| Crystal | Symmetry | Case | Method | Remark | Result |
|---|---|---|---|---|---|
| As2 In2 K1 O1 Rb1 | Cm | +2.25% shear strain between [010] and [100] | PET-MAD-S 1.6 (machine-learned potential) | - | strain energy per atom 0.809 meV atom⁻¹; σ_shear 0.428 GPa |
| In1 N4 Sc3 | Pmmm | - | r2SCAN | without LO-TO splitting | maximum zone-center phonon frequency (no LO-TO splitting) 607 cm-1 |